{"compound": "alpha-Al2O3", "space_group": "No. 167", "system": "Zn replacing Al next to Hf replacing Al, charge +1, spin 1/2, about C1 symmetry, nucleus: O with 3 Al at 1.82 to 1.94 Å and 1 Zn at 1.92 Å, 3.09 Å from the atom with the most spin", "method": "HSE06 hybrid DFT", "remark": "HSE06, which gave the structure, may spread the hole too far", "smallest-magnitude principal value of the ¹⁷O hyperfine tensor [MHz]": 5.33, "principal component of A(¹⁷O) with the second-largest magnitude [MHz]": 5.36, "¹⁷O HFC principal value Aii (greatest in magnitude) [MHz]": -29.9, "A_iso^core(¹⁷O) [MHz]": 9.60}
{"compound": "Sc/W-codoped HfO2 in the antipolar Pbca phase, 6.25 cation% Sc and 3.12 cation% W", "system": "stress-free, one quasi-random Hf29Sc2WO64 cell", "method": "r²SCAN+rVV10", "cell volume per cation [Å^3]": 32.73}